Simulation summary

## As-doped 4H-SiC (P6₃mc, 0.781% of C sites substituted, 3.8×10²⁰ cm⁻³), uncharged dopants in a regular array, each on a hexagonal site next to 4 silicon atoms, r2SCAN lattice as before doping, 3m symmetry at the dopant, SOC ignored
TASK on r²SCAN geometries results
remark: not checked against measurements; another form is close in energy, and other methods may prefer it
Fermi level above the conduction band edge (undoped host with as many electrons in rigid bands): 0.245 eV
density of states at the Fermi level (undoped host with as many electrons in rigid bands): 3e+21 per eV per cm³

## clean Al(111), surface Al atom (bonded to 9 Al, and to Hf of the adsorbate; 0.1 Å above the adsorbate-free surface's top heavy atom; one of 2 alike) beside intact adsorbed Hf(NMe2)4, adsorbed at a surface density of 0.91 × 10¹⁴ per cm²
r²SCAN ΔSCF on r²SCAN+rVV10 geometries results
remark: its lab check passed, but had no case like this
core-level Al 2p3/2 binding energy (from the Fermi level, calibrated to one measured line): 72.41 eV
core-level Al 2p3/2 binding-energy shift (relative to the substrate's own line): -0.24 eV
initial-state part of the Al 2p3/2 shift (relative to the substrate's own line): -0.22 eV
final-state (screening) part of the Al 2p3/2 shift (relative to the substrate's own line): -0.02 eV

## HCOOH* dissociation to CHOH* + O* at the (10-11) surface of ruthenium
RPBE//rev-vdW-DF2 results
remark: not checked against measurements
reaction energy (each species adsorbed separately): -0.75 eV

## Co/Si-terminated CoSi(100): SiHOC(CH3)(CHC(CH3)(O))* -> SiOC(CH3)(CHC(CH3)(O))* + H*
rev-vdW-DF2 results
Si-H distance in the transition state (breaking bond): 1.97 Å
magnitude of the transition state's imaginary frequency (rigid slab): 639 cm-1
net Bader charge on the adsorbate in the transition state: -0.84 e
zero-point correction to the forward barrier: -0.08 eV

## fluorosilicate glass (SiOF) with 7% F (modelled as Si36F8O68), reaction Si-F + NH3 → Si-NH2 + HF of one molecule with one Si-F bond, at one 1.58 Å bond picked as typical, with the attacked Si bonded to F at 1.58, O at 1.60, O at 1.61 and O at 1.61 Å, and the leaving F to 1 Si, before the molecule comes
r²SCAN+rVV10 results
remark: the glass is a bond-switching model
Bader charge of the attacked Si: 3.28 e
Bader charge of the leaving F: -0.85 e

## transition state in the aqueous cleavage of the Ge-Si bond of GeH2(SiH3)-SiH3 (a cluster model of SiGe) by acid hydrolysis with H3O⁺, 3 further explicit waters, etchant at 1 mol/L, direct path with no adduct; at this point: Ge-O forms, Ge-Si breaks and 2 H transfers
ωB97M-V/SMD//B3LYP-D4 results
Ge-Si Wiberg bond order (bond to the leaving group): 0.43
intrinsic atomic orbital charge on the central Ge: 0.38 e
intrinsic atomic orbital charge on the leaving Si: 0.29 e
Ge-O Wiberg bond order (forming bond): 0.26

## interstitial O in amorphous In-Zn oxide (In:Zn = 2:1), at a site where it rests at charge 0 as a peroxide ion, with O bonded to Zn at 1.96 Å, In at 2.20 Å, In at 2.56 Å, and O bonded to Zn at 2.03 Å, In at 2.23 Å, Fermi level at the conduction band minimum, against ½O2
DD-PBE0 results
remark: a learned potential made the glass; not checked against measurements, and a related check on crystals missed; one site in one model
formation energy (charge 0): 0.58 eV
formation energy (charge -2): -0.81 eV

## gaseous Mo(PF3)6
ωB97M-V//PBE0-D3(BJ) results
ground-state spin multiplicity: 1

## substitutional Al_Si in the a-SiO2-based stack between Ru(0001) electrodes, O excess 1.1 nm⁻², 4-fold O-coordinated site in a-SiO2, 5.0 Å from the electrode's outermost plane at interface 1, 10.5×10¹³ cm⁻²
HSE results
remark: one site in one model; includes another atom's leaving its site; includes a wider rearrangement of the stack; run without spin; a hybrid's energy for a metal is a doubtful reference; not checked against measurements
formation energy at the electrode's Fermi level (against fcc Al and Si): -0.26 eV

## pristine NiSi(010) in the Pnma setting with b as the smallest lattice parameter, surface Si atom (bonded to H, 4 Ni and Si; 0.2 Å above the adsorbate-free surface's top heavy atom) beside adsorbed atomic H, adsorbed at a surface density of 0.89 × 10¹⁴ per cm²
RPBE ΔSCF on r²SCAN+rVV10 geometries results
remark: its lab check passed, but had no case like this; the thin slab distorts; the surface is metastable, as it has a lower form
core-level Si 2p3/2 binding energy (from the Fermi level, calibrated to one measured line): 99.25 eV
core-level Si 2p3/2 binding-energy shift (relative to the substrate's own line): -0.43 eV

## Bi-doped 3C-SiC (F-43m, 7.6×10²⁰ cm⁻³, 1.56% of C sites substituted), periodic neutral impurities, r2SCAN lattice of the undoped host, spin-orbit coupling neglected
r²SCAN results
remark: not checked against measurements
shift of the conduction band edge on doping (aligned at the host's cores): -0.084 eV
spectral weight kept by the conduction band edge: 97 %
share of the conduction band edge on Bi: 2.0 %

## gaseous Ga(OMe)3, name: trimethoxogallium
ωB97M-V//ωB97X-D3(BJ) results
O 2p share of the orbital emptied by vertical ionization: 78 %
H 1s share of the orbital emptied by vertical ionization: 14 %
C 2p share of the orbital emptied by vertical ionization: 6 %
root-mean-square radius of the orbital emptied by vertical ionization: 2.1 Å

## monoclinic (P21/c) Hf0.5Zr0.5O2 with Zn on 9.38% of the cation sites and compensating vacancies on 4.69% of the O sites, stress-free, one quasi-random Zr15Hf14Zn3O61 cell
GGA-PBEsol results
remark: not checked against measurements
mean optical permittivity: 4.99

## (212) twin boundary in monoclinic HfO2
r²SCAN results
radius of the largest interstitial hole, to the nearest nucleus: 2.23 Å

## SiCl3 adsorbed on Si-terminated HfSi(210) (axes b < c < a)
optB88-vdW//rev-vdW-DF2 results
remark: the same calculation in rev-vdW-DF2 missed its lab check
formation energy (against HCl(g), SiH4(g) and H2(g)): -4.38 eV

## cubic boron arsenide, boron vacancy, total magnetization (μB): 1 for q = -2, 0 for q = -3
HSE06 + one-dimensional multiphonon theory results
remark: the carrier changes its orbital on the way; such values missed their lab check badly, and real capture can be far faster
direct multiphonon capture cross-section at 300 K (electron capture at charge -2): 9e-20 cm²
direct multiphonon capture cross-section at 150 K (electron capture at charge -2): 4.2e-21 cm²
direct multiphonon capture cross-section at 450 K (electron capture at charge -2): 3.6e-19 cm²
direct multiphonon capture coefficient at 300 K (electron capture at charge -2): 1.8e-12 cm³/s
activation energy of the capture cross-section near 300 K (electron capture at charge -2): 0.10 eV